Calculated properties

LAK on r2SCAN geometries gives a Ga atom (bonded to 4 O; 3.58 Å from the defect) at an O vacancy (charge 0; the missing O was bonded to 1 In, 1 Ga and 1 Zn; nearest metals Ga at 1.6 Å, In at 2.4 Å, Zn at 2.5 Å, Zn at 2.8 Å and In at 3.0 Å) in amorphous phase of InGaZnO₄ (270 K/ps quench) (remark: such values missed their lab check; a learned potential made the glass; it may ionize in a larger cell) a quadrupole coupling C_Q of ⁷¹Ga of 22.5 MHz.